Calculated properties

LuNbSe$_{4}$ (No. 187) / TPSS (remark: doubtful: it includes the strain energy of another functional's geometry) / E$_{f}$: -0.9 eV atom⁻¹
Ag$_{3}$ClBr$_{2}$ (No. 164) / PBE+D4 / E$_{f}$: -0.5 eV atom⁻¹
SnSi5C6 (P3m1) / GGA-PBE / E$_{f}$: 0.0 eV atom⁻¹
ordered ScSbSe$_{0.5}$Te$_{2.5}$ (No. 160) / PBE+D3(BJ) / E$_{f}$: -0.7 eV atom⁻¹
BiSbS$_{3}$ (No. 12) / PBE+D3(BJ) / E$_{f}$: -0.4 eV atom⁻¹
CaCeCuO4 (Aem2) / SCAN (remark: doubtful: it includes the strain energy of another functional's geometry) / E$_{f}$: -2.7 eV atom⁻¹
HfTaTi$_{2}$Si$_{4}$ (No. 25) / RPBE (remark: doubtful: it includes the strain energy of another functional's geometry) / E$_{f}$: -0.4 eV atom⁻¹
Ga$_{2}$NCl (No. 31) / DFT-LDA / E$_{f}$: -0.7 eV atom⁻¹
Fe2PtPd (Pmm2) / GGA-PBEsol / E$_{f}$: -0.1 eV atom⁻¹
CsMn$_{3}$P$_{5}$O$_{19}$ (No. 8) / PBE+U / E$_{f}$: -2.4 eV atom⁻¹
RuCoNi (No. 107) / GGA-PBEsol / E$_{f}$: 0.1 eV atom⁻¹
rutile VO$_{2}$ / vdW-DF2 (remark: doubtful: it includes the strain energy of another functional's geometry) / E$_{f}$: -2.6 eV atom⁻¹ [observed: formation enthalpy -713 kJ/mol (tetragonal)]
TlGaSb$_{2}$ (No. 115) / vdW-DF-cx / E$_{f}$: 0.1 eV atom⁻¹
In$_{3}$Ga$_{2}$NSb$_{4}$ (No. 160) / PBE+D4 (remark: doubtful: it includes the strain energy of another functional's geometry) / E$_{f}$: 0.1 eV atom⁻¹
AlScO$_{3}$ (No. 156) / MACE-MPA-0 (machine-learned potential) / E$_{f}$: -3.3 eV atom⁻¹
GdAu$_{2}$Al (No. 62) / PBE+U / E$_{f}$: -0.7 eV atom⁻¹